Task: estimate the r²SCAN+SOC result for Zr(Sc) (next to 5 As and 1 Te) in Sc4As3Te (Cmmm, orthorhombic) (1 in 16).
Answer: average DOS within approximately ±0.4 eV of the Fermi level 0.325 states/eV per atom

Q: What does GGA-PBEsol give for the (100) surface of Ti3CuGa3 (C2/m) (9.8 Å film)?
A: The work function is 3.9 eV.

Task: estimate the r²SCAN result for a neutral Ge-on-N antisite in Sc2GeN (R-3m) (28-atom cell, from the pure elements).
Answer: E_form 5.1 eV

Q: What does r²SCAN give for neutral Ga(As) in CuPt-ordered GaP0.5As0.5 (28-atom cell, from the pure elements)?
A: The E_form is 2.5 eV.

Task: estimate the HSE result for a (1 1 0) slab of barium vanadium tin fluoride BaVSn2F8 (P-1, triclinic) (10.4 Å film).
Answer: highest spin magnetic moment among all atomic sites 2.413 Bohr magnetons

Q: What does r²SCAN give for the lanthanum platinum germanide La3Pt2Ge2 (Immm, orthorhombic)?
A: The volume per atom is 25 Å³ per atom.

Q: What does rev-vdW-DF2 give for the lanthanum gold zinc arsenide LaAuZnAs2 (P3m1, trigonal) (remark: doubtful: it includes the strain energy of another functional's geometry)?
A: The formation energy per atom is -0.7 eV/atom.

Task: estimate the HSE result for intermetallic IrRh2CoAl4(11-20) surface (R-3m, rhombohedral) (6.2 Å film).
Answer: highest spin magnetic moment among all atomic sites 1.762 Bohr magnetons

Q: What does HSE give for Zn(Ru) in intermetallic RuAl2 (Fddd, orthorhombic) (1 in 8) (remark: doubtful: it includes the strain energy of another functional's geometry)?
A: The substitutional energy is 4.5 eV.

Task: estimate the GGA-PBEsol result for the (010) surface of Ag2Cu3In (Cm) (9.1 Å film).
Answer: mean nearest-neighbor separation 2.528 Å, film thickness measured between the outermost atomic centers 8.111 Å and minimum atomic pair distance r_min 2.398 Å

Task: estimate the DFT-LDA result for Ge substituting for Ga in AgCd2GaS2Se2 (Pm) (1 in 4) (remark: doubtful: it includes the strain energy of another functional's geometry).
Answer: substitutional energy 0.7 eV

Q: What does DFT-LDA give for KMoPO5Cl (P4/nmm, tetragonal)?
A: The magnetic moment per atom is 0.1 μB per atom.

Q: What does r²SCAN+rVV10 give for BiSF(11-20) surface (P63mc, hexagonal) (4.0 Å film)?
A: The electron affinity (EA) is 3.2 eV.

Task: estimate the vdW-DF-cx result for the (110) surface of SrGeN2 (I-42d) (4.0 Å film).
Answer: electron affinity (EA) 1.8 eV

Q: What does GGA-PBEsol give for the (110) surface of TiTaIr2 (P4/mmm) (6.1 Å film)?
A: The work function is 4.6 eV.

Q: What does r²SCAN give for RbCdInBr6 (P312)?
A: The electron effective mass is 0.59 m_0.

Task: estimate the HSE result for neutral V(Sn) (next to 2 Ge and 2 Si) in Sn3Ge4Si5 (Cm, monoclinic) (24-atom cell).
Answer: average DOS within approximately ±0.4 eV of the Fermi level 0.149 states/eV per atom

Task: estimate the SCAN result for intermetallic Nb4RuRhAl6 (P-3m1, trigonal).
Answer: volume per atom 15 Å³ per atom

Task: estimate the vdW-DF2 result for the (100) surface of Fe8Pt (I4/mmm) (12.8 Å film).
Answer: work function 4.5 eV

Q: What does GGA-PBEsol give for Co substituting for Pt (12-fold site) in Sc2Pt3CuSi4 (P-4m2) (1 in 12)?
A: The average DOS within approximately ±0.4 eV of the Fermi level is 0.479 states/eV per atom.

Q: What does Stillinger-Weber (force field) give for ordered ZnTe0.5Se0.5 (Pmc21, orthorhombic)?
A: The volume per atom is 26 Å³ per atom.

Task: estimate the mBEEF result for Sn4GeTe5 (C2/m).
Answer: calculated highest occupied to lowest unoccupied eigenvalue gap 0.064 eV

Task: estimate the r²SCAN result for Se substituting for N (site 6 of 6) in HfZr4TiN6 (P4mm) (1 in 24).
Answer: average DOS within approximately ±0.4 eV of the Fermi level 0.357 states/eV per atom

Q: What does r²SCAN give for Ir substituting for Co in VCo2Ga (Fm-3m) (12.5% Ir)?
A: The net spin magnetic moment per cell is 8 Bohr magnetons and the highest spin magnetic moment among all atomic sites is 1.297 Bohr magnetons.